amine-functionalized monoclinic HfO2(001) bearing 3.8 bridging NH2 and 3.8 bridging OH groups per square nanometer, surface N atom (bonded to 2 H and Hf, and to Si of the adsorbate; donating an H bond to O; 0.6 Å above the adsorbate-free surface's top heavy atom) beside reacted SiMe3Cl (split into C3H9Si (on N) and Cl (on Hf)), coverage = 0.95/nm2 by PBEsol ΔSCF on r²SCAN+rVV10 geometries (remark: its lab check passed, but had no case like this; the surface is metastable, as it has a lower form; other products may be lower) -> N 1s core ionization energy (relative to the vacuum level of the surface with no adsorbate, calibrated using one experimental peak) 403.33 eV
bare Ru(0001), reaction C5H9O2* → C4H9* + CO2 at a full inhibitor layer of pivalic acid (bound by tBuCOOH → C5H9O2* + ½ H2; 3.8 per nm²), 1.57 nm² cell by transition-state theory on optB88-vdW//r²SCAN+rVV10 (remark: r2SCAN+rVV10 missed its lab check on layers' densities and losses; a higher saddle may lie on the way; faster ways of decomposing weren't searched; other bonds change too; the loss may only thin the layer; with estimated vibrations) -> log10 of the net rate per site in s⁻¹ at 150 °C, ignoring competing reactions -6.8, log10 of the net rate per site in s⁻¹ at 250 °C, ignoring competing reactions -3.0, log10 of the net rate per site in s⁻¹ at 350 °C, ignoring competing reactions -0.4, log10 of the net rate per site in s⁻¹ at 450 °C, ignoring competing reactions 1.5
cleavage of the W–O bond by HBr in water for the WO2(OH)-OWO2OH cluster model of WO3, 1 M pre-complexed etchant, +3 explicit H2O, new metal-ligand bond forms first by PBE0-D3(BJ)/SMD//B3LYP-D4 (remark: this method missed its lab check; the metal has fewer neighbors than in many solids, so may react far more easily than its film; the metal may hold too few waters; ωB97M-V's barriers on metals are below measured ones; forms with a further bridge, which can be much lower, were left out) -> maximum Gibbs energy rise from the reactants or any minimum to a later transition state at 25 °C 61.4 kJ mol⁻¹, base-10 logarithm of the per-bond Eyring rate in s⁻¹ at 25 °C and a pre-associated etchant concentration of 1 mol L⁻¹ 2.0
the reaction C2* → 2 C* on Co/Si-terminated CoSi(100) by RPBE//rev-vdW-DF2 (remark: not checked against measurements; the surface itself rearranges) -> energy change of the surface reaction, each species adsorbed on its own 1.65 eV
monoclinic ZrO2, cobalt-on-zirconium substitution by r²SCAN with HSE06 band edges (remark: this method missed its lab check on levels) -> E_ZPL (electron capture, initial charge -1) 2.80 eV, structural relaxation energy after a defect of charge -1 captures an electron 0.95 eV, mean phonon energy of the q → q − 1 electron-capture transition with q = -1 59 meV, lower bound on the electron–phonon coupling strength (Huang–Rhys S) for electron capture at defect charge -1 16.1, classical nonradiative multiphonon (NMP) barrier for electron capture in charge state -1 0.89 eV, emission linewidth at room temperature for electron capture by the -1 charge state 0.62 eV
the gas-phase dissociative electron attachment e⁻ + BeBr2 → BeBr + Br⁻ by r²SCAN-D4//ωB97X-D3(BJ) (remark: not checked against measurements) -> reaction threshold energy from thermochemistry at 0 K 1.41 eV
InSb [F-43m], [111] tensile deformation with full transverse and shear relaxation by r2SCAN -> volume change at 1% tensile strain 0.6 %, volume change at 2.5% tensile strain 1.4 %, volume change at 5% tensile strain 2.9 %, volume change at 7.5% tensile strain 4.6 %, volume change at 10% tensile strain 6.4 %, volume change at 12.5% tensile strain 8.2 %
the gas-phase dissociative electron attachment e⁻ + AlH2(SMe) → AlH(SMe) + H⁻ by ωB97M-V//ωB97X-D3(BJ) (remark: not checked against measurements) -> reaction threshold energy from thermochemistry at 0 K 2.87 eV